r²SCAN+U predicts that Ac3BiFe4O12 [Pm] has an energy of formation of -2.5 eV per atom. DFT (PBE) predicts that Zr2NH [P3m1] has an energy of formation of -1.2 eV per atom. DFT (r2SCAN) gives Lu3MoO6(BO3) [P6_3] an energy of formation of -3.2 eV per atom. r²SCAN+D4 predicts that RhOF [Pmmn] has an energy of formation of -1.3 eV per atom. r²SCAN+rVV10 gives Cu2ZnS2 [I-42d] an energy of formation of -0.4 eV per atom. r²SCAN+U gives U4O11 [Cmmm] an energy of formation of -3.3 eV per atom. r²SCAN+rVV10 gives Li2BeF4 [Pnma] an energy of formation of -3.4 eV per atom. As measured, Li2BeF4 (phenacite type, R-3) has a formation enthalpy of -2273.6 kJ/mol (298.15 K, derived from calorimetric enthalpies of mixing). DFT (r2SCAN) gives FeSi [Pnma] an energy of formation of -0.2 eV per atom. Experimentally, FeSi (P213) has a formation enthalpy of -80.33 kJ/mol (298 K). DFT (r2SCAN) gives Y2U2S3 [R-3m] an energy of formation of -1.8 eV per atom. DFT (PBE) gives W5Pd4Si4 [I4/m] an energy of formation of -0.2 eV per atom. DFT (r2SCAN) predicts that Zr5Nb3Cd3Al3 [Pmm2] has an energy of formation of -0.2 eV per atom. DFT (r2SCAN) predicts that NaY(CO3)2 [P-31c] has an energy of formation of -2.3 eV per atom.